{"formula": "tetragonal intermetallic RhPt2Cu5", "sg": "I4/mmm, tetragonal", "xc": "r²SCAN", "lightness in the CIE L*a*b* color space": 83, "CIELAB red-green coordinate a*": 2, "CIE 1976 b* coordinate": 4, "chroma C*": 4}
{"formula": "tetragonal Rb2HgSnSe4 (rubidium mercury tin selenide)", "sg": "I-42m, tetragonal", "xc": "r2SCAN+rVV10", "minimum tin–selenium bond distance d_min [Å]": 2.55, "minimum mercury–selenium bond distance d_min [Å]": 2.72, "minimum rubidium–selenium bond distance d_min [Å]": 3.48}